Simulation summary

formula, symmetry, system, method, remark, energy of the overall reaction per atom removed [eV]
(010) YF3 surface, -, "reaction Y* + 3 F* + Hacac(g) → Y vacancy + YF2(acac)(g) + HF(g) at a top Y atom (originally bonded to 8 F), cell area 1.66 nm²", RPBE//r2SCAN+rVV10, r2SCAN+rVV10 missed its lab check on which materials etch, 2.90
(0001) LaF3 surface, -, "reaction La* + 3 F* + iPrOH(g) → La vacancy + LaF2(OiPr)(g) + HF(g) at a top La atom (originally bonded to 9 F), cell area 1.33 nm²", rev-vdW-DF2//r2SCAN+rVV10, r2SCAN+rVV10 missed its lab check on which materials etch, 5.92
(01-12) InF3 surface, -, "reaction In* + 3 F* + 2 HNMe2(g) → In vacancy + InF(NMe2)2(g) + 2 HF(g) at a top In atom (originally bonded to 6 F), cell area 1.17 nm²", ωB97M-V//r2SCAN+rVV10, r2SCAN+rVV10 missed its lab check on which materials etch, 5.84
fluorinated α-Al2O3(0001) with 15.3×10¹⁴ F/cm², -, "reaction Al* + 3 F* + HCOOH(g) → Al vacancy + AlF2(HCOO)(g) + HF(g) at a top Al atom (originally bonded to 3 O and 3 F), cell area 1.37 nm²", RPBE//r2SCAN+rVV10, r2SCAN+rVV10 missed its lab check on which materials etch, 2.28
SnF4(001), -, "reaction Sn* + 4 F* + 3 CH3SH(g) → Sn vacancy + SnF(SCH3)3(g) + 3 HF(g) at a top Sn atom (originally bonded to 6 F), 1.65 nm² cell", ωB97M-V//r2SCAN+rVV10, r2SCAN+rVV10 missed its lab check on which materials etch, 3.68
solid ZrF4, C2/c, etch reaction ZrF4(s) + 4 CH3OH(g) → Zr(OCH3)4(g) + 4 HF(g), HSE06-D3(BJ)//r2SCAN+rVV10, only r2SCAN+rVV10 has a lab check's verdict, 4.02
bulk ScF3, Pm-3m, etch reaction ScF3(s) + Hacac(g) → ScF2(acac)(g) + HF(g), r2SCAN+rVV10, -, 2.86
bulk Ga2O3, C2/m, etch reaction 1/2 Ga2O3(s) + 3 Hacnac(g) → Ga(acnac)3(g) + 1.5 H2O(g) (acnac = 4-iminopent-2-en-2-olate), HSE06-D3(BJ)//r2SCAN+rVV10, only r2SCAN+rVV10 has a lab check's verdict, 0.48
(11-20) surface of α-AlF3, -, "reaction Al* + 3 F* + 2 SiH4(g) → Al vacancy + AlH2F(g) + 2 SiH3F(g) at a top Al atom (originally bonded to 5 F), cell area 1.39 nm²", rev-vdW-DF2//r2SCAN+rVV10, r2SCAN+rVV10 missed its lab check on which materials etch, 4.61
bare a-HfO2 slab, -, "reaction Hf* + 4 CH3OH(g) → Hf vacancy holding 4 H + Hf(OCH3)4(g) at a top Hf atom (originally bonded to 5 O), cell area 1.19 nm²", HSE06-D3(BJ)//r2SCAN+rVV10, r2SCAN+rVV10 missed its lab check on which materials etch; one patch of a glass that a learned potential made, -1.90
bulk Mo, Im-3m, etch reaction Mo(s) + 3 HCOOH(g) → Mo(HCOO)3(g) + 1.5 H2(g), RPBE//r2SCAN+rVV10, only r2SCAN+rVV10 has a lab check's verdict, 1.00
Ir(111) + adatom, -, "reaction Ir* + 3 Hhfac(g) → Ir(hfac)3(g) + 1.5 H2(g) at the added Ir atom (originally bonded to 3 Ir), cell area 1.59 nm²", RPBE//r2SCAN+rVV10, not checked against measurements; its electronic state is in doubt, -0.20
bare (111) facet of bixbyite-structured In2O3, -, "reaction In* + 3 CH3OH(g) → In vacancy holding 3 H + In(OCH3)3(g) at a top In atom (originally bonded to 5 O), cell area 1.78 nm²", rev-vdW-DF2//r2SCAN+rVV10, r2SCAN+rVV10 missed its lab check on which materials etch, 1.43
(100) HfF4 surface, -, "reaction Hf* + 4 F* + HNMe2(g) → Hf vacancy + HfF3(NMe2)(g) + HF(g) at a top Hf atom (originally bonded to 6 F), cell area 1.52 nm²", r2SCAN+rVV10, this method missed its lab check on which materials etch, 4.75
(10-14) NiCl2 surface, -, "reaction Ni* + 2 Cl* + 2 PEt3(g) → Ni vacancy + NiCl2(PEt3)2(g) at a top Ni atom (originally bonded to 5 Cl), cell area 1.44 nm²", r2SCAN+rVV10, not checked against measurements; another spin state is close in energy, -0.11
amorphous HfOF2, -, "reaction Hf* + 4 F* + SiBr4(g) → Hf vacancy + HfF3Br(g) + SiFBr3(g) at a top Hf atom (originally bonded to 6 F), 1.39 nm² cell", r2SCAN+rVV10, this method missed its lab check on which materials etch; one site of one small amorphous model, 2.58